Simulation summary

Compound; Space group; Case; Method; Strain energy [meV per atom]; Average of the two in-plane principal stresses (tension taken as positive) [GPa]
zinc-blende GaP; F-43m; +2.4% biaxial strain in the (001) plane, other dimensions held; PBE; 11.93; 3.809
In6As5N; P31m; -1.2% biaxial strain in the (0001) plane; GFN1-xTB (tight binding); 2.108; -1.098